{"compound": "D022 VPd₃", "method": "DFT-r2SCAN", "maximum magnetic moment on an individual atom [μB]": 1.61, "saturation magnetisation μ_0M_s [T]": 0.00, "magnitude of the spin polarization at the Fermi level [%]": 0.0, "energy change from FM to the most stable non-FM ordering [meV per magnetic atom]": -80}